Computed values

According to PBE0, a pair made of an yttrium substitutional on hafnium and a calcium substitutional on hafnium (Y_Hf–Ca_Hf) in monoclinic HfO₂ (remark: the host may rearrange around Ca_Hf–Y_Hf(-1); the host may rearrange around Ca_Hf(0)) has a binding energy (positive if they attract) (Ca_Hf(0) + Y_Hf(-1) → Ca_Hf–Y_Hf(-1)) of 0.49 eV.

At the HSE06 hybrid DFT level, a pair made of an yttrium substitutional on hafnium and a gallium substitutional on hafnium (Y_Hf–Ga_Hf) in monoclinic HfZrO₄ (space group Pc, #7) (ordered arrangement of the alloy atoms) (remark: the host may rearrange around Ga_Hf–Y_Hf(0)) shows a binding energy (positive if they attract) (Ga_Hf(0) + Y_Hf(0) → Ga_Hf–Y_Hf(0)) of 0.60 eV.

According to HSE06 hybrid DFT, Ga on Mg's site next to a vacancy of O in MgO (space group Fm-3m) has a binding energy (positive if they attract) (Fermi level at the valence band's top) of -0.74 eV, a binding energy (positive if they attract) (Fermi level at mid-gap) of 0.28 eV, a binding energy (positive if they attract) (Fermi level at the conduction band's bottom) of 0.78 eV and a binding energy (positive if they attract) (between neutral defects) of 1.19 eV.

According to HSE06 hybrid DFT, C on As's site next to Te on As's site in zinc-blende GaAs (space group F-43m) has a binding energy (positive if they attract) (Fermi level at the valence band's top) of 0.35 eV, a binding energy (positive if they attract) (Fermi level at mid-gap) of 0.35 eV, a binding energy (positive if they attract) (Fermi level at the conduction band's bottom) of 0.35 eV and a binding energy (positive if they attract) (between neutral defects) of 1.69 eV.